## elemental iron (Fe) (space group Im-3m), pure shear stress on the (123) plane in the [-1-11] direction
GGA-PBEsol results
linear-elastic shear modulus: 90 GPa

## Mo2C (space group Pbcn), ζ-Fe2N-type structure, axes a < c < b, in shear on (010) along [100], other stresses relaxed
r²SCAN results
linear-elastic shear modulus: 190 GPa

## cadmium(II) telluride (CdTe) (space group F-43m), pure shear stress on the (110) plane in the [001] direction
r²SCAN results
linear-elastic shear modulus: 20 GPa